First-principles data

At the rVV10 level, C12H10Cl2ZnN2O4 in P-1 (+3% uniaxial strain along [100]) (remark: doubtful) shows a hole mass (harmonic mean over directions) of 1.911 m_e. According to r2SCAN+D3(BJ), SnPt2S3Se3 in P3m1, no. 156 (under biaxial strain of -0.8% in the (0001) plane) has a hole mass (harmonic mean over directions) of 1.497 m_e, an energy relative to the unstrained cell of 1.601 meV/atom and a mean in-plane stress, positive in tension of -1.516 GPa.